* Ba3Ga2(110) (C2/c), t_film = 18.4 Å: optPBE-vdW vacuum work function 2.6 eV